Calculated properties

Within r2SCAN+SOC, Nb2Ta (C2/m, monoclinic) (uniaxially strained by +1.5% along [100]) is found to have a N(E) within ~0.2 eV of E_F of 1.394 states/eV per atom, an average electron speed at the Fermi level of 4.642 10⁵ m/s, an energy difference ΔE with respect to the unstrained lattice of 1.793 meV/atom and a stress along the uniaxial loading direction (positive for tension) of 1.928 GPa. Within BEEF-vdW, AlTaTiW (P4mm, tetragonal) is found to have a N(E) within ~0.2 eV of E_F of 0.594 states/eV per atom and an average electron speed at the Fermi level of 2.804 10⁵ m/s. Within HSE06, Ti5CN4 (P-6m2) is found to have a N(E) within ~0.2 eV of E_F of 0.238 states/eV per atom, a spin polarization near the Fermi level of 47.64 % and a maximum spin magnetic moment on a single atom of 0.664 Bohr magnetons. Within PBEsol, Al2GaMgZn (I4mm, tetragonal) is found to have a N(E) within ~0.2 eV of E_F of 0.230 states/eV per atom, a direction-averaged ω_p of 6.755 eV, a basal-plane Drude plasma energy ħω_p of 7.654 eV, an intraband plasma frequency ω_p (E ∥ c) of 4.441 eV, a mean ρ_0 × λ over crystal directions of 12.96 10⁻¹⁶ Ω m² and a basal-plane ρλ of 10.14 10⁻¹⁶ Ω m². Within AM05, VIr2Zn (P4/mmm) (-1% biaxial strain in the (001) plane) is found to have a N(E) within ~0.2 eV of E_F of 0.763 states/eV per atom, an average electron speed at the Fermi level of 4.997 10⁵ m/s, an energy difference ΔE with respect to the unstrained lattice of 2.149 meV/atom and a mean biaxial stress (tension positive) of -2.625 GPa. SrRuNiSi2 (I-4m2) was studied in HSE06, where its N(E) within ~0.2 eV of E_F equals 0.238 states/eV per atom. Within LDA, GeZr (Cmcm, orthorhombic) is found to have a N(E) within ~0.2 eV of E_F of 0.318 states/eV per atom and an average electron speed at the Fermi level of 4.410 10⁵ m/s. Ni5Zr (Cmmm, orthorhombic) was studied in vdW-DF-cx, where its N(E) within ~0.2 eV of E_F equals 0.993 states/eV per atom. Within PBEsol, CaZrPt2Sn (I-4m2) is found to have a N(E) within ~0.2 eV of E_F of 0.604 states/eV per atom, a polycrystalline shear modulus in the Voigt-Reuss-Hill approximation of 28.74 GPa, a Hill-averaged Young's modulus of 79.69 GPa, an elastic constant C11 of 133.9 GPa, an elastic constant C12 of 100.3 GPa and an elastic constant C13 of 101.4 GPa. AsCa2Ir3 (R-3m, rhombohedral) was studied in optB88-vdW, where its N(E) within ~0.2 eV of E_F equals 0.521 states/eV per atom. Within r2SCAN, L12 NbRh3 (+1.5% isotropic strain within the (110) plane) is found to have a N(E) within ~0.2 eV of E_F of 0.546 states/eV per atom, an average electron speed at the Fermi level of 5.332 10⁵ m/s, an energy difference ΔE with respect to the unstrained lattice of 11.17 meV/atom and a mean biaxial stress (tension positive) of 8.040 GPa. LaPtSi (I41md, tetragonal) was studied in WC, where its N(E) within ~0.2 eV of E_F equals 0.655 states/eV per atom. Within r2SCAN+rVV10, Al3CuNi2 (Cmmm, orthorhombic) (at 20 GPa) is found to have a N(E) within ~0.2 eV of E_F of 0.233 states/eV per atom. Within PBEsol+SOC, Ta3Cu (P4/mmm) is found to have a N(E) within ~0.2 eV of E_F of 0.981 states/eV per atom. PdTe (Cmcm) was studied in HSE06, where its N(E) within ~0.2 eV of E_F equals 0.324 states/eV per atom and its average electron speed at the Fermi level equals 6.761 10⁵ m/s. Within vdW-DF3-opt1, AgGa2Mo (P4/mmm, tetragonal) is found to have a N(E) within ~0.2 eV of E_F of 0.558 states/eV per atom.